Calculated properties

| compound | symmetry | functional | result | experiment |
|---|---|---|---|---|
| RbKS | Pnma | r2SCAN+rVV10 | E_f -1.27 eV per atom | - |
| AgPdO2 | P2/m | HSE06 with spin-orbit coupling | calculated band gap 1.22 eV | - |
| Ca4AsCl5(100) surface | Cmmm | r2SCAN | surface energy per unit area 0.30 J m-2 | - |
| alpha-VO(SO4) | - | r2SCAN+U+rVV10 | E_f -1.90 eV per atom | VO(SO4) (phase not stated): formation enthalpy -1309 kJ/mol (298 K) |